silicon dioxide (SiO₂) (space group P2₁/c); DFT (r2SCAN); mean Bader charge (Si) 3.37 e; mean Bader charge (O) -1.68 e
K₃Tm₂ScSe₆ (space group C2/m); r²SCAN+rVV10; electron mass (along b) 0.54 m_e; electron mass (at 3° from a) 0.56 m_e; electron mass (at 3° from the normal to the ab plane) 0.94 m_e
La₃Rh₄Al₇ (space group C2/m); DFT (r2SCAN); formation energy -0.80 eV/atom
CuMn₁₀N₈ (space group C2/m); DFT (r2SCAN); volume 10.3 Å³/atom
AgCu₂Se₂ (space group P3̄m1); r²SCAN+rVV10; field gradient Vzz (Se) -8.90 ×10²¹ V/m²; field gradient's asymmetry (Se) 0.01
Mg₈Mn₃O₁₁ (space group R3̄m); r²SCAN+U; mean Bader charge (Mg) 1.75 e; mean Bader charge (Mn) 1.47 e; mean Bader charge (O) -1.67 e
Mn3Ru (space group Cmcm); DFT (r2SCAN); theoretical band gap 0.00 eV
Rb₂NaPaTe₄ (space group P2/m); r²SCAN+rVV10; band centre from the valence band top (filled shells, Te 5s) -9.81 eV; electrons per atom (filled shells, Te 5p) 4.7; band centre from the valence band top (filled shells, Te 5p) -1.39 eV
TiMnFeAl (space group F4̄3m); DFT (r2SCAN) (remark: metallic, and in good metals electrons carry most of the heat); bulk over shear modulus 1.63; longitudinal sound speed 6.02 km/s; transverse sound speed 3.49 km/s; mean sound speed 3.88 km/s; Debye temperature 482 K; minimum lattice thermal conductivity 1.3 W/(m K)
Sc2MoB6 (space group P6/mmm); DFT (r2SCAN); unscreened plasma energy of free electrons 3.57 eV; least unscreened plasma energy over polarisations 3.33 eV; lowest plasmon 21.93 eV; sunlight absorbed by an opaque piece 46 %; daylight through a 10 nm film 26 %; width of hyperbolic range 0.00 eV
Y₂BiH₃ (space group C2/m); DFT (r2SCAN); energy above hull 28 meV/atom; cohesive energy 3.75 eV/atom; density 6.71 g/cm³; formation energy with spin-orbit coupling -0.814 eV/atom
ordered Hg₀.₇₅Cd₀.₂₅F₂ (space group Pm3̄m); r²SCAN shifted to the HSE06 gap+SOC; refractive index at long wavelengths 1.73; electronic permittivity 2.99; refractive index at 589 nm 1.76; Abbe number 32; onset of direct absorption at 1 per μm 3.90 eV; theoretical onset above band gap 0.97 eV